Calculated properties

crystal; space group; theory; result
trigonal TaTi2SiC4; P3m1, no. 156; r2SCAN+rVV10; DOS within ~0.2 eV of E_F 0.268 states/eV per atom
tetragonal Hf2Rh; I4/mmm, no. 139; r2SCAN; "DOS within ~0.2 eV of E_F 0.681 states/eV per atom; mean magnitude of the group velocity on the Fermi surface 3.925 10⁵ m/s"